DFT results

orthorhombic AlZr in Cmcm, 0.2 at.% excess Al / r2SCAN + dilute-defect thermodynamics (remark: this method missed its lab check on diffusion in compounds) / effective activation energy at 300 °C of diffusion by the Zr vacancy, formation plus migration (along b) 4.61 eV / effective activation energy at 300 °C of diffusion by the Al interstitial, formation plus migration (along b) 3.69 eV / effective activation energy at 300 °C of diffusion by the Zr interstitial, formation plus migration (along b) 5.59 eV
CHF3 precursor or reactant on a fluorinated hexagonal wurtzite ZnO(10-10) surface with 11.9 fluorine atoms per nm², coverage 0.75 per nm², intact / r2SCAN+rVV10 (remark: the surface is metastable, as it has a lower form) / shortest nonbonded distance from adsorbate F to surface Zn 2.70 Å / largest change in C-F bond length on adsorption 0.028 Å / largest change in C-H bond length on adsorption -0.003 Å